DFT results

VZrS2Se2 (space group P-3m1), +2% biaxial strain parallel to (0001)
functional: r2SCAN+rVV10
net magnetic moment μ: 0.2 μB/atom

B2 RuTi, under uniaxial strain of -0.5% in the [111] direction
functional: HSE
density of states N(E) averaged over approximately EF ± 0.2 eV: 0.156 states/eV per atom
average electron speed at the Fermi level: 8.899 10⁵ m/s
ΔE vs. the undeformed cell: 0.371 meV/atom
axial stress under uniaxial loading (tensile positive): -1.503 GPa

CrSe2, sheet
functional: r²SCAN
remark: not the ground state; without LO-TO splitting
maximum zone-center phonon frequency (no LO-TO splitting): 244 1/cm

IrCr2 (space group Fd-3m), -0.5% biaxial strain parallel to (001)
functional: PBEsol+DMFT
maximum long-time d-shell magnetic moment in the paramagnetic phase: 0.129 μB
largest instantaneous d-shell magnetic moment: 1.896 μB
mass enhancement factor: 1.173